DFT results

V_O+OH defect near the interface of a Si$_4$O$_5$N$_2$ layer on Si(001), depth in a-Si$_4$O$_5$N$_2$ = 0.3 Å, relative to interface 1 by TASK (remark: one site in one model; a lower structure may be missing; its depth differs with its charge; the same calculation in HSE06 missed its lab check) -> (0/-1) charge transition level above the Si VBM 0.75 eV
AlN(10-10), with one NH2 on each top Al and one H on each top N, band of the Hf-N stretch of NH bonded to Al and Hf (mixed with the Hf-N stretch of NH2 bonded to Hf; one mode per cell) at the reacting site before the step N-H* + N-Hf(NH2)3* → (N)2Hf(NH2)2* + NH3 (earlier: HfCl4 binds at N-H and loses Cl as HCl, then NH3 replaces the grafted group's Cl with NH2, releasing HCl (three times)), 0.9 nm² cell by r2SCAN+rVV10 (remark: less sure, as it couples to atoms that were held) -> participation of the named motion in the band 38 %
TMS-functionalized α-cristobalite SiO$_2$(101) with 2.4 O-TMS and 2.4 OH per nm², C atom (in a molecule with no bond to the surface; bonded to 2 H and 2 C) of intact adsorbed Si(nPr)(OMe)3, adsorption density 0.61 nm⁻² by r2SCAN ΔSCF on r2SCAN+rVV10 geometries (remark: its lab check passed, but had no case like this; one of several forms of this termination) -> C 1s binding energy (referenced to the vacuum level of the adsorbate-free surface, calibrated to one measured line) 290.22 eV
RuAl (Pm-3m), Zr migration by the vacancy mechanism, starting from Zr on Ru's site and a vacancy of Ru, whose lowest pair has Zr moved to Al's site by r2SCAN (remark: this method missed its lab check; an upper bound) -> diffusion activation energy at constant vacancy concentration 2.11 eV
rhombohedral Bi$_2$Te$_3$, Ni$_\text{Bi}$ center by HSE06 (remark: spin-orbit coupling matters here, and is left out; less sure for a partly filled d or f shell; a charge may not be stable; this method missed its lab check) -> (-/2-) CTL above the VBM 0.82 eV, (-/2-) CTL below the CBM 0.04 eV
one Zr atom on free-standing monolayer 1H-MoSe2 with a vacancy of one Mo and three of its Se neighbours (cut from the upper face), at the transition state for passing through by r2SCAN+rVV10 -> deformation energy of the sheet 0.91 eV
Au (Fm-3m), In on Au's site at the coherent twin boundary on (111) by r2SCAN (VASP) (remark: this method missed its lab check) -> change in fault energy per 1% of sites, estimated for a dilute random solid solution -1.3 mJ/m²
gallium zinc oxide (amorphous, 2 Ga per 1 Zn), O atom (bonded to 2 Ga and 2 Zn; 3.68 Å from the defect) at an O vacancy holding one H (charge +1; as H on metal; the missing O was bonded to 2 Ga and 1 Zn; nearest metals Zn at 1.9 Å, Ga at 2.0 Å, Ga at 2.5 Å, Ga at 3.1 Å and Ga at 3.2 Å) by r2SCAN (remark: such values missed their lab check; a learned potential made the glass) -> ¹⁷O QCC (C_Q) 1.66 MHz, η (EFG) 0.56
Al(CH3) adsorbed on Al/Ni-terminated NiAl(110) precovered with 5.3 Al(CH3) per nm², 0.94 nm² cell by optB88-vdW//rev-vdW-DF2 (remark: the same calculation in rev-vdW-DF2 missed its lab check on clean surfaces) -> formation energy with Al(s), CH$_4$(g) and H$_2$(g) as reference states -0.46 eV, E$_{ads}$ − E$_{ads}$(clean surface), positive if weaker -0.08 eV
fluorinated anatase TiO$_2$(101) slab with 5.2 terminal F nm⁻² and 5.2 bridging F nm⁻², in which 5.2 O nm⁻² have been exchanged, each for 2 F, reaction O(surface) + 2 HF(g) → 2 F(surface) + H2O(g), simulation cell with a 1.16 nm² cross-section parallel to the surface by HSE06//r2SCAN+rVV10 (remark: not checked against measurements; a rebuilt layer, which a real surface needn't reach) -> avg. reaction energy, zero to current coverage -0.80 eV, coverage-averaged reaction energy, 3.4 nm⁻² → this coverage -0.98 eV
HfZrO4 (Pc), Si on Hf's site next to interstitial O, polar orthorhombic phase, Hf and Zr in alternate (001) planes, charge -1, spin 1/2, about C1 symmetry, nucleus: Hf with 7 O at 2.04 to 2.22 Å, 3.42 Å from the atom with the most spin by HSE06 (remark: this charge is never the stable one; the isotropic part lacks core polarization) -> isotropic hyperfine coupling constant of ¹⁷⁷Hf -9.28 MHz, ¹⁷⁷Hf dipolar HFC A$_{dip}$ (A∥ = A$_{iso}$ + 2A_dip) 1.19 MHz
N on O's site near the interface of amorphous HfO2 on amorphous SiO2, 0.7 Å into the amorphous HfO2 from interface 1, at a site bonded to 1 Hf + 1 Si by HISS (remark: one site in one model; not converged with the cell's size; the same calculation in HSE06 missed its lab check) -> (+2/+1) charge transition level above the VBM of amorphous HfO$_2$ 1.46 eV
hexagonal La$_2$O$_3$ (P$\bar{3}$m1), F$_\text{O}$-Zr$_\text{La}$ complex, charge -1, spin 1/2, on the O site with 6 La at a mean 2.73 Å, about C1 symmetry, nucleus: Zr with 5 O at 2.05 to 2.20 Å, part of the defect, 4.22 Å from the atom with the most spin by HSE06 (remark: the cell is far too small for this state; the isotropic part is numerically unsure by about 3 MHz; the isotropic part lacks core polarization) -> smallest-magnitude principal value of the ⁹¹Zr hyperfine tensor -0.55 MHz, A(⁹¹Zr) principal value (middle in magnitude) 2.41 MHz, ⁹¹Zr principal hyperfine coupling constant of largest magnitude 2.78 MHz
monoclinic HfO$_2$ (P2$_1$/c), N$_\text{O}$-Zr$_\text{Hf}$ complex, charge +2, spin 1/2, on the O site with 3 Hf at a mean 2.08 Å, about C1 symmetry, nucleus: Zr with 6 O at 2.04 to 2.28 Å and 1 N at 2.15 Å, part of the defect, 2.15 Å from the atom with the most spin by DD-PBE0 on HSE06 geometries (remark: the isotropic part is numerically unsure by about 3 MHz; the isotropic part lacks core polarization) -> ⁹¹Zr Fermi contact term A$_{iso}$ 3.70 MHz
amorphous In-Zn oxide (In:Zn = 1:2), O atom (bonded to 1 In and 3 Zn at 1.98 to 2.08 Å), defect-free, quenched sample 4 by LAK on r2SCAN geometries (remark: such values missed their lab check; a learned potential made the glass) -> ¹⁷O QCC (C_Q) 3.38 MHz
zinc blende AlN doped with 8.33% Fe on the cation sites, zero pressure, one Al$_{44}$Fe$_4$N$_{48}$ SQS by HSE06 on r2SCAN+rVV10 geometries (remark: this method missed its lab check) -> theoretical E$_{gap}$ (counting any defect levels) 2.45 eV